DFT results

- ordered Cs0.25K0.25Na0.5Li3SiO4 (I4/m, #87): r2SCAN meta-GGA Cs-projected mean phonon frequency 80 cm-1, K-projected mean phonon frequency 160 cm-1, Na-projected mean phonon frequency 182 cm-1, Li-projected mean phonon frequency 414 cm-1, Si-projected mean phonon frequency 586 cm-1, O-projected mean phonon frequency 455 cm-1
- CsRb2Au3Sb2 (R-3m, #166): r²SCAN+rVV10 Cs-projected mean phonon frequency 47 cm-1, Rb-projected mean phonon frequency 75 cm-1, Au-projected mean phonon frequency 60 cm-1, Sb-projected mean phonon frequency 118 cm-1